Calculated properties

## C_i near SiO₂/4H-SiC on the polar (0001) and (0001̄) faces (model 3), d = 1.5 Å on the 4H-SiC side of interface 1 with SiO₂, Si face (0001), bonding 2C+1Si (q = +2), 1C+3Si (q = -2)
TASK results
remark: one site in one model; the defect moves or rebonds away from this site; its depth differs with its charge; the same calculation in HSE06 missed its lab check
effective correlation energy U (charge +1): 1.65 eV
effective correlation energy U (charge 0): 0.98 eV